Computed values

At the BEEF-vdW level, the W-Mo-Pd compound WMoPd4 (P4/mmm) shows a density of states within about 0.4 eV of the Fermi level of 0.761 states/eV per atom.
At the HSE12 level, barium-site strontium (site 2 of 3) in barium lanthanum titanium oxide (Ba3LaTi4O12) (P4/mmm) (site fraction 1/6) shows a density of states within about 0.4 eV of the Fermi level of 0.165 states/eV per atom.
At the r2SCAN+D3(BJ) level, hafnium-site zinc (10-fold site) in hafnium telluride (Hf3Te2) (I4/mmm) (site fraction 1/15) shows a density of states within about 0.4 eV of the Fermi level of 0.484 states/eV per atom.
According to PBEsol, neutral hydrogen at an interstitial site in La8SiGe5 (I-4) (supercell size: 28 atoms) (remark: doubtful: the average over energy may be far from the value at the Fermi level itself, and can even change the other way) has a density of states within about 0.4 eV of the Fermi level of 0.662 states/eV per atom.
According to SOGGA11, Nb2AlC MAX phase (P63/mmc) has a density of states within about 0.4 eV of the Fermi level of 0.370 states/eV per atom.
According to PBEsol, neutral interstitial tin in niobium silver tin carbide (Nb4AgSnC2) (P-6m2) (supercell size: 32 atoms) has a density of states within about 0.4 eV of the Fermi level of 0.457 states/eV per atom.
At the PBEsol level, neutral interstitial platinum in platinum bismuth antimonide (Pt2BiSb) (P-6m2) (supercell size: 32 atoms) shows a density of states within about 0.4 eV of the Fermi level of 0.497 states/eV per atom.
At the HSE12s level, indium-site aluminum in Ba-Ag-In compound BaAg3In4 (P4/mmm) (x_Al = 12.5%) shows a density of states within about 0.4 eV of the Fermi level of 0.428 states/eV per atom.
According to PBEsol, the La-Ag-Cu-Sn compound La2Ag3CuSn4 (P-4m2) has a density of states within about 0.4 eV of the Fermi level of 0.390 states/eV per atom.
At the r2SCAN+D3(BJ) level, a nanosheet of ZrTiSe2Te2 shows a density of states within about 0.4 eV of the Fermi level of 0.309 states/eV per atom.
According to HISS, Ru8GeSi7 (P4/mmm) has a density of states within about 0.4 eV of the Fermi level of 0.114 states/eV per atom.
At the LDA level, tantalum vanadium boride (TaVB2) (Pm) shows a density of states within about 0.4 eV of the Fermi level of 0.287 states/eV per atom.
According to optPBE-vdW, a neutral Si vacancy (next to 2 Hf, 9 Si and 3 Ti) in Hf2TiNbSi8 (C222) (36-atom cell) has a density of states within about 0.4 eV of the Fermi level of 0.384 states/eV per atom.
According to HISS, the Co-Al compound Co7Al (Fm-3m) has a density of states within about 0.4 eV of the Fermi level of 0.263 states/eV per atom, a spin polarisation near the Fermi level of -17.74 % and a largest spin moment on one atom of 1.743 μB.
According to LDA, palladium aluminum silicide (PdAl4Si) (I41/amd) has a density of states within about 0.4 eV of the Fermi level of 0.280 states/eV per atom.
According to r2SCAN, tungsten vanadium oxide (WVO4) (Pbcn) (remark: not the ground state) has a density of states within about 0.4 eV of the Fermi level of 0.376 states/eV per atom, a spin polarisation near the Fermi level of 59.96 % and a largest spin moment on one atom of 1.817 μB.
According to HISS, Pd5In (R32) has a density of states within about 0.4 eV of the Fermi level of 0.448 states/eV per atom.
According to r2SCAN, cobalt-site aluminum in Co-Sn compound CoSn2 (I4/mcm) (site fraction 1/8) has a density of states within about 0.4 eV of the Fermi level of 0.509 states/eV per atom.
According to HSE06+D3(BJ), tantalum-site yttrium (14-fold site) in tantalum selenide (Ta2Se) (P4/nmm) (site fraction 1/16) has a density of states within about 0.4 eV of the Fermi level of 0.347 states/eV per atom.
At the PBEsol level, phosphorus-site silicon in InGaPSb (P3m1) (x_Si = 11.1%) shows a density of states within about 0.4 eV of the Fermi level of 0.166 states/eV per atom.
At the OFR2 level, neutral tantalum on the cobalt site in Ti-Ta-Fe-Co compound TiTaFeCo (F-43m) (supercell size: 32 atoms) shows a density of states within about 0.4 eV of the Fermi level of 0.697 states/eV per atom, a spin polarisation near the Fermi level of 50.40 % and a largest spin moment on one atom of 1.218 μB.
According to PBEsol, neutral nickel on the gallium site (12-fold site) in Y-Ni-Ga compound YNi4Ga6 (P-6m2) (supercell size: 33 atoms) has a density of states within about 0.4 eV of the Fermi level of 0.448 states/eV per atom.
At the v2-sregTM level, hafnium zirconium nitride (Hf5ZrN6) (P-6) shows a density of states within about 0.4 eV of the Fermi level of 0.529 states/eV per atom.
At the r2SCAN level, nitrogen-site hydrogen (next to 3 Hf and 3 Zr) in hafnium zirconium nitride (Hf2ZrN2) (R3m) (site fraction 1/14) shows a density of states within about 0.4 eV of the Fermi level of 0.388 states/eV per atom.
According to HSE06, Fe substituting for Ni (site 2 of 3) in Sr2Ni4Ga3Sn (C222) (1 in 12) has a density of states within about 0.4 eV of the Fermi level of 0.338 states/eV per atom, a spin polarisation near the Fermi level of 7.86 % and a largest spin moment on one atom of 2.935 μB.
According to r2SCAN, a neutral iron-site vacancy in Fe-Pt-Ni compound Fe2Pt3Ni3 (I4122) (supercell size: 32 atoms) has a density of states within about 0.4 eV of the Fermi level of 0.564 states/eV per atom, a spin polarisation near the Fermi level of -46.50 %, a net spin moment of the cell of 37.76 μB and a largest spin moment on one atom of 3.432 μB.
At the r2SCAN+rVV10 level, the Pd-Ga-Al compound PdGa4Al (I4/mcm) (remark: doubtful) shows a density of states within about 0.4 eV of the Fermi level of 0.235 states/eV per atom.
According to PBEsol, a neutral gold-site vacancy (next to 3 Au, 3 In and 5 Ni) in Pd-Ni-Au-In compound PdNi3Au3In3 (P3m1) (supercell size: 30 atoms) has a density of states within about 0.4 eV of the Fermi level of 0.590 states/eV per atom.
At the LDA level, TaIrNiZn (I-4m2) shows a density of states within about 0.4 eV of the Fermi level of 0.559 states/eV per atom.
At the PBEsol level, nitrogen-site boron in Zr6CN (P-31c) (site fraction 1/4) shows a density of states within about 0.4 eV of the Fermi level of 0.954 states/eV per atom.
According to HSE06, oxygen-site fluorine in zirconium lead oxide (Zr5Pb3O) (P63/mcm) (site fraction 1/4) has a density of states within about 0.4 eV of the Fermi level of 0.417 states/eV per atom.
At the WC level, Nb shows a density of states within about 0.4 eV of the Fermi level of 1.484 states/eV per atom.